First-principles data

With transition-state theory on r2SCAN+rVV10, we obtain for the reaction Si-Si + NH3 → Si-NH2 + H-Si of one molecule with one Si-Si bond in amorphous Si44O66 cell representing SiOₓ at x = 1.5 (at one 2.42 Å bond picked for a low transition state, with the attacked Si bonded to 2 O and 2 Si, and the leaving Si to 2 O and 2 Si at angles of 102°, 111° and 117° to the bond) (remark: not checked against measurements; the glass is a bond-switching model; may be several orders of magnitude too high; no tunnelling or back reaction) a log10 of the rate constant in s⁻¹ from the pre-reaction complex at 25 °C of -5.3 and a log10 of the reaction rate per bond in s⁻¹ at 25 °C, in equilibrium with the gas at 1 bar of -10.6.

With harmonic transition-state theory on optB88-vdW//rev-vdW-DF2, we obtain for Ru(10-15): cyclo[C(CH2CH3)CH2CH2CH2CH]* → cyclo[C(CH2CH3)CH2CH2CHCH]* + H* (remark: the same calculation in rev-vdW-DF2 missed its lab check on barriers) a log10 of the rate constant of the forward reaction in s⁻¹ at 200 °C of 11.6, a log10 of the rate constant of the forward reaction in s⁻¹ at 300 °C of 12.0, a log10 of the rate constant of the forward reaction in s⁻¹ at 400 °C of 12.2, a log10 of the site-normalized backward rate constant in s⁻¹ at unit coverages, 300 °C of 6.8 and a reactive sticking coefficient at 300 °C (log10) of 0.0.

With binary-encounter-Bethe (BEB) theory on Hartree-Fock orbitals with an ωB97M-V threshold, we obtain for gaseous HfH2Cl (name: chlorodihydridohafnium) (remark: not checked against measurements; Hartree-Fock's electronic state may differ from DFT's) a total electron ionization (EI) cross-section maximum of 8.77 Å² and an electron energy at which the ionization cross section peaks of 63 eV.

With PBE0-D3(BJ)/SMD//B3LYP-D4, we obtain for the aqueous-phase reaction of HF with SiH2(NH2)–NHSiH3 (hydrogen-rich nitride or polysilazane cluster model) that breaks the Si–N bond (3 further explicit waters, etchant at 1 mol/L, an alternative to the lowest path found, associative path) (remark: this method missed its lab check; ωB97M-V's Si-N barriers are far below those from measured etch rates) a Δ‡G at 25 °C (greatest increase from the reactants or any preceding local minimum) of 71.3 kJ mol⁻¹.

Calculations on an ordered monolayer of the carboxylic acid C7H6O2 (R-COOH → RCOO* + H*, R = phenyl, H* on a surface anion) on bare m-HfO2(001) surface (2.53 molecules per nm², 2 per cell) with rev-vdW-DF2 (remark: this kind of calculation missed its lab check; includes a rearrangement of the surface) yield a height of the monolayer's topmost atom above that of the uncoated surface, excluding hydrogen atoms of 5.0 Å.

With r2SCAN on HSE06 geometries, we obtain for Ga on Zn's site next to N on O's site in InGaZnO4 in P2/m (Ga and Zn ordered in rows, charge +1, spin 1/2, on the O site with 2 Ga and 2 Zn at a mean 2.03 Å, about Cs symmetry, nucleus: N with 3 Ga at 1.93 to 1.96 Å, part of the defect and with the most spin) (remark: in a test radical the isotropic part was over 25% off the all-electron value) an isotropic hyperfine parameter A_iso of ¹⁴N of 59.8 MHz and a ¹⁴N anisotropic hyperfine constant b (A∥ = a + 2b) of 39.1 MHz.

With PBEsol + Boltzmann transport with a constant relaxation time, we obtain for L12 YPt3 in Pm-3m (r2SCAN structure) (remark: the same calculation in r2SCAN missed its lab check on Hall coefficients for a constant mean free path) an ordinary Hall coefficient for ωcτ ≪ 1 at 295 K (RH < 0 for electrons) of 2.43 ×10⁻¹⁰ m³/C.

With r2SCAN+rVV10, we obtain for a substrate-free ZrO2 film with a thickness of 5 cation layers, cut parallel to the (111) plane of the polar Pca21 crystal (polar axis c, with 1 × (NH2⁻ added on the positive face and H⁺ added on the negative face) per 46 Å² cell) (remark: not checked against measurements) a deviation of the cation interplanar spacing d_1,2 from its bulk value (planes indexed from the surface with positive polarization charge) of 0.5 %, a deviation of the cation interplanar spacing d_2,3 from its bulk value (planes indexed from the surface with positive polarization charge) of -0.3 %, a deviation of the cation interplanar spacing d_3,4 from its bulk value (planes indexed from the surface with positive polarization charge) of 0.1 % and a deviation of the cation interplanar spacing d_4,5 from its bulk value (planes indexed from the surface with positive polarization charge) of -0.4 %.

With CCSD(T) with measured sublimation enthalpies and rev-vdW-DF2's formation energy of the solid, we obtain for the reaction NbI5(g) + 2 SiCl4(g) + 13/2 H2(g) → NbSi2(s) + 8 HCl(g) + 5 HI(g) an enthalpy change of the reaction at 298 K of 6.53 eV.

With PBEsol + Boltzmann transport with a constant relaxation time, we obtain for hexagonal CaPt2 in P63/mmc, No. 194 (r2SCAN structure) (remark: the same calculation in r2SCAN missed its lab check on Hall coefficients for a constant mean free path; a component's sign depends on the scattering that is assumed) an ordinary RH at 295 K (H ∥ a, low-field limit, negative if electron-like) of -6.87 ×10⁻¹⁰ m³/C, an ordinary Hall resistivity per unit field ρH/B at 295 K for weak B along c (negative for electron-like conduction) of 2.83 ×10⁻¹⁰ m³/C and a direction-averaged ordinary low-field Hall coefficient RH at 295 K (negative for electrons) of -3.63 ×10⁻¹⁰ m³/C.

With r2SCAN+rVV10, we obtain for one calcium adatom on free-standing graphene bearing a Stone-Wales defect (remark: this method missed its lab check) an E_sheet + E_free atom − E_sheet+atom at the most stable site of 2.33 eV, a saddle-point energy for passing through, measured from the free-atom limit of 5.74 eV, an E_f at the lowest-energy site (μ_Ca = bulk Ca) of -0.10 eV, a saddle-point energy for Ca permeation through the sheet, relative to bulk Ca of 7.98 eV, an energy relative to an adatom on the pristine sheet at its deepest site of -1.14 eV and a relative energy of the pass-through transition state (zero: adatom on pristine sheet) of 6.93 eV.

With r2SCAN + spin-orbit coupling, we obtain for ZrMoSi in Pnma (r2SCAN structure, axes b < a < c) an a-axis ρ₀λ figure of merit in the constant-mean-free-path approximation of 18.7 ×10⁻¹⁶ Ω m², a ρ₀λ product along b (constant mean free path approximation) of 28.0 ×10⁻¹⁶ Ω m², a (ρ₀λ)_c, constant mean free path of 22.2 ×10⁻¹⁶ Ω m² and a ρλ product (constant mean free path, from the direction-averaged conductivity) of 22.4 ×10⁻¹⁶ Ω m².

With optB88-vdW//r2SCAN+rVV10, we obtain for the reaction [C4H9O3P]H* + HfCp2Me2 → [C4H9O3P]Hf(C5H5)2Me* + CH4 (HfCp2Me2 = bis(cyclopentadienyl)dimethylhafnium) at a full inhibitor layer of butylphosphonic acid (bound by BuPO3H2 + OH* → PC4H10O3* + H2O; 3.4 per nm²), less one molecule per cell, on amorphous SiO2 surface bearing 4.1 OH groups per nm² (1.45 nm² cell) (remark: not checked against measurements; one patch of a glass that a learned potential made; the slab has a lower form) an apparent barrier (transition state vs. separated reactants) of -0.53 eV, a reaction barrier from the adsorbed state of 0.61 eV, a reaction energy with the products still adsorbed, referenced to the separated reactants of -3.29 eV and an overall reaction energy, separated reactants to separated products of -2.89 eV.

With HSE06, we obtain for V_O near the interfaces of SiO2 on polar-terminated GaN (0.7 Å into the amorphous SiO2 from interface 1, the Ga face, (0001), of GaN against SiO2, at a site bonded to 2 Ga + 1 Si) (remark: one site in one model; this method missed its lab check) a spacing of the (q/q−1) and (q+1/q) charge transition levels, U_eff = ε(q/q−1) − ε(q+1/q), at q = +1 of -0.52 eV and a spacing of the (q/q−1) and (q+1/q) charge transition levels, U_eff = ε(q/q−1) − ε(q+1/q), at q = 0 of 1.86 eV.

With PBEsol, we obtain for Ti2GaC MAX phase (r2SCAN structure) an a-axis ρ₀λ figure of merit in the constant-mean-free-path approximation of 12.6 ×10⁻¹⁶ Ω m², a (ρ₀λ)_c, constant mean free path of 48.2 ×10⁻¹⁶ Ω m² and a ρλ product (constant mean free path, from the direction-averaged conductivity) of 16.7 ×10⁻¹⁶ Ω m².

With transition-state theory on RPBE with r2SCAN+rVV10's prefactor, we obtain for a single Ru adatom on the Ta(110) surface alloy with 25 at.% Au in the outermost layer (remark: not checked against measurements; the added element's arrangement is assumed; the prefactor is assumed, and may be tenfold off) an adatom-surface atom exchange rate per path at 25 °C of 220 s⁻¹, an adatom-surface atom exchange rate per path at 100 °C of 23000 s⁻¹, an adatom-surface atom exchange rate per path at 250 °C of 4.7e+06 s⁻¹ and an adatom-surface atom exchange rate per path at 400 °C of 8.8e+07 s⁻¹.

With LDA, we obtain for scandium-doped wurtzite AlN (16.7% of cation sites) (stress-free, one quasi-random Al40Sc8N48 cell, single domain) an e33 of 2.18 C m⁻², an e31 of -0.75 C m⁻², an e15 of -0.32 C m⁻² and an e31,eff of a substrate-clamped thin film of -1.82 C m⁻².

Calculations on the reaction Al(N(CH3)2)3Cl* → Al(N(CH3)2)2Cl* + N(CH3)2* on Al-terminated θ-CuAl2(001) with optB88-vdW//rev-vdW-DF2 (remark: the same calculation in rev-vdW-DF2 missed its lab check) yield an activation energy from the adsorbed reactant of 0.55 eV.

With RPBE//rev-vdW-DF2, we obtain for SiH3N(CH3)2(ads) → SiH2N(CH3)2(ads) + H(ads) on MoSi2(112) (tetragonal, Si termination, O precoverage 12.1 nm⁻²) (1.24 nm² cell) (remark: the surface itself rearranges; the layer has a lower arrangement that the search missed; may include a further rebuilding of the surface) an activation energy from the adsorbed reactant of 1.07 eV.

With r2SCAN ΔSCF on HSE06 geometries, we obtain for an In atom (bonded to 4 O at 2.08 to 2.16 Å and 1 F at 2.30 Å; bonded to the added F; 0.6 Å into the amorphous Al2O3 from the interface) at an O vacancy with added F (charge +1; 2.3 Å into the amorphous Al2O3 from the interface) in a stack of a-Al2O3-coated a-InGaZnO4 (remark: atoms' shifts narrowly missed their lab check; one small model of the interface; the band offset between the layers probably has the wrong sign) an In 3d XPS peak shift toward higher binding energy from the average position inside the amorphous InGaZnO4 before the defect is introduced of 0.57 eV.

With r²SCAN, we obtain for Ru-site Ti at the [1-10] symmetric tilt Σ3 (111) grain boundary in CsCl-type RuAl (substituting for Ru 2.6 Å from the boundary plane, one solute atom per 0.62 nm²) (remark: not checked against measurements) a segregation energy E_seg (zero: solute substituting in bulk RuAl, negative: bound) of -0.39 eV.

With rev-vdW-DF2//r2SCAN+rVV10, we obtain for atomic O adsorbed on bare anatase TiO2(101) (coverage 0.86 per nm²) (remark: not checked against measurements) an adsorption energy (negative if bound) of -2.46 eV and an adsorption energy E_ads, with ½ E(O2) as the adsorbate reference of 0.62 eV.

Calculations on the reaction CO* → C* + O* on Ni/Si-terminated NiSi(111) precovered with 13.0 Si per nm² (1.16 nm² cell) with r2SCAN+rVV10//rev-vdW-DF2 (remark: the same calculation in rev-vdW-DF2 missed its lab check on clean surfaces' barriers; the surface itself rearranges) yield an activation energy from the adsorbed reactant of 0.66 eV, a reverse reaction barrier with respect to separately adsorbed products of 2.00 eV and a transition-state energy relative to the gas-phase reactant of 0.37 eV.

With HSE06, we obtain for carbon-site chlorine (Cl_C) in 4H-silicon carbide in P63mc, No. 186 (on the hexagonal site of C, net spin 0 μB at charge +3 and 1 μB at charge +2, in a metastable form at charge +3) a ΔQ in the one-dimensional configuration coordinate diagram (+3/+2) of 1.35 amu^½ Å and a ΔR_max between charge states +3 and +2 of 0.23 Å.

With harmonic transition-state theory on r2SCAN+rVV10//rev-vdW-DF2, we obtain for dissociation of adsorbed SiBr3I into SiBr3* and I* on Si-terminated t-WSi2(112) (tetragonal) (remark: the same calculation in rev-vdW-DF2 missed its lab check on barriers; an adsorbate has partly split) a log10 of the rate constant of the forward reaction in s⁻¹ at 200 °C of 9.1, a log10 of the rate constant of the forward reaction in s⁻¹ at 300 °C of 9.6 and a log10 of the rate constant of the forward reaction in s⁻¹ at 400 °C of 10.0.

Calculations on the bond scission of adsorbed CCCCC that gives CCC* and C2* on Si-terminated C54-type TiSi2(111) with harmonic transition-state theory on r2SCAN+rVV10//rev-vdW-DF2 (remark: the same calculation in rev-vdW-DF2 missed its lab check on barriers; the surface itself rearranges; a much lower path may exist) yield a log10 of the rate constant of the forward reaction in s⁻¹ at 200 °C of -0.3, a log10 of the rate constant of the forward reaction in s⁻¹ at 300 °C of 2.2, a log10 of the rate constant of the forward reaction in s⁻¹ at 400 °C of 4.0 and a log10 of the site-normalized backward rate constant in s⁻¹ at unit coverages, 300 °C of 6.3.

With PBEsol, we obtain for boron-doped wurtzite GaN (8.33% of cation sites) ((0001) film at +3% biaxial strain, one quasi-random Ga44B4N48 cell, uniform polarization reversal through the layered hexagonal structure) (remark: the same calculation in r2SCAN+rVV10 missed its lab check; real films switch at far lower fields) a forward intrinsic coercive field (maximum-slope estimate from the switching path) of 33.9 MV/cm and a theoretical intrinsic coercivity from the steepest slope of the polarization-reversal path, backward of 33.9 MV/cm.

With PBE0-D3(BJ)//ωB97X-D3(BJ), we obtain for the reactant complex of the gas-phase reaction Hf(N(CH3)2)4 + cyclo[NHSiH2NHSiH2] → Hf(cyclo[NSiH2NHSiH2])(N(CH3)2)3 + HN(CH3)2 (singlet; second reactant: a molecular model of a silazane ring of two Si; surface modeled: silicon nitride) (remark: not checked against measurements; a structure keeps a stray imaginary mode) a H_rel (298 K, separated reactants as zero) of -77.4 kJ mol⁻¹.

With HSE06, we obtain for a platinum–carbon defect pair (Pt_Si–C_i) in diamond cubic silicon (charge +1, spin 1/2, about Cs symmetry, nucleus: C with 3 Si at 1.81 to 1.84 Å, part of the defect and with the most spin) an isotropic ¹³C hyperfine coupling constant of 57.3 MHz, a dipolar ¹³C hyperfine coupling constant T (A∥ = a_iso + 2T) of 49.0 MHz, a local spin population from Voronoi analysis of 0.564 electrons, a s-projected spin magnetization within the atom's PAW sphere of 0.018 electrons and a PAW-sphere p spin population of the atom of 0.283 electrons.

Calculations on the gas-phase dissociation GeMe2Et⁺ → GeMeEt + CH3⁺ with ωB97M-V//ωB97X-D3(BJ) (remark: not checked against measurements) yield an E_diss at 0 K of 5.60 eV.

With r2SCAN+rVV10 + spin-orbit coupling, we obtain for substitutional defect O_Sn in an unsupported SnO sheet one monolayer thick (remark: the same atoms are lower as another defect; such values missed their lab check) a (1+/0) CTL above the VBM of -0.07 eV, a (1+/0) CTL below the CBM of 3.47 eV, a Fermi-level position of the +1/0 charge-state transition, with the vacuum level as zero of -5.93 eV, a (0/1-) CTL above the VBM of 1.10 eV, a (0/1-) CTL below the CBM of 2.31 eV and a Fermi-level position of the 0/-1 charge-state transition, with the vacuum level as zero of -4.76 eV.

Calculations on the gas-phase ion-pair formation e⁻ + MgCl(OEt) → MgCl⁻ + OEt⁺ (rearranged) + e⁻ with ωB97M-V//ωB97X-D3(BJ) (remark: not checked against measurements) yield a thermochemical reaction threshold ΔE(0 K) of 8.67 eV.